hybrid DFT (HSE06) gives a BaIn2Ir(001) slab (Cmcm) (film 16.1 angstroms in thickness) (remark: doubtful: it includes the strain energy of another functional's geometry) a γ_surf of 0.78 J/m².

DFT (r2SCAN) predicts that the (100) surface of Ca3Pd2Au7 (C2/m) (13.5 Å film) has a γ_surf of 0.96 J/m².

DFT (r2SCAN) predicts that a FeGaMn(110) slab (I4mm) (film 5.5 angstroms in thickness) (remark: doubtful) has a γ_surf of 1.45 J/m².

SevenNet-0 (machine-learned potential) gives a Co2Ni4Pd3(110) slab (C2/m) (film 10.2 angstroms in thickness) a γ_surf of 1.78 J/m².

r2SCAN+SOC predicts that an Au2GeSb(100) slab (Pmmn) (film 12.5 angstroms in thickness) (remark: doubtful: it includes the strain energy of another functional's geometry) has a γ_surf of 0.62 J/m².

SG4 gives an AlAs4B3(11-20) slab (R3m) (film 8.7 angstroms in thickness) (remark: doubtful: it includes the strain energy of another functional's geometry) a γ_surf of 0.95 J/m².

r2SCAN+SOC predicts that the (100) surface of CeAu4Zn2 (I4/mmm) (3.5 Å film) (remark: doubtful: it includes the strain energy of another functional's geometry) has a γ_surf of 1.23 J/m².

DFT-LDA predicts that a Ba2S3Sr(001) slab (Immm) (film 13.2 angstroms in thickness) (remark: doubtful: it includes the strain energy of another functional's geometry) has a γ_surf of 0.76 J/m².